The etch step (*O)2SiF2 + HF(g) → (*O)SiF3 + *OH (HF breaking the Si-O back bond; once the site has reacted with 1 HF) on a-SiO2 (4.1 F/nm²) (central Si with r(Si–F) = 1.56, 1.57 Å and r(Si–O) = 1.60, 1.60 Å before reaction, scissile bond 1.60 Å, A_cell = 1.45 nm²) was studied in r2SCAN+rVV10 (remark: one patch of a glass that a learned potential made; one site of one small amorphous model; the surface is metastable, as it has a lower form), where its zero-point correction to the activation barrier (from the adsorbed state) equals -0.07 eV, its zero-point correction to the transition-state energy (relative to the separated reactants) equals 0.01 eV, its zero-point correction to the adsorption energy before reaction equals 0.08 eV and its zero-point correction to the reaction energy (from the separated reactants to the product) equals 0.10 eV.